DFT results

r2SCAN predicts that a Zn atom (bonded to 4 O; 2.87 Å from the defect) at interstitial H (charge -1; as H on metal; nearest metals In at 1.8 Å, In at 2.2 Å, Ga at 2.7 Å, Zn at 2.8 Å and Ga at 2.9 Å) in amorphous InGaZnO_x (In/Ga/Zn molar ratio 2/1/2) (remark: such values missed their lab check; a learned potential made the glass; usually not the lowest form at this charge) has a C_Q(⁶⁷Zn) of 15.5 MHz and a η (EFG) of 0.71. rev-vdW-DF2 with HSE06 band edges gives a Li dopant on an Al site in cubic AlSb (space group F-43m, #216) (each chemical potential set to the energy per atom of the pure element) (remark: not checked against measurements) a midgap formation energy of 0.41 eV and a q minimizing the formation energy E_f(q) at E_F = E_g/2 above the VBM of -2 e.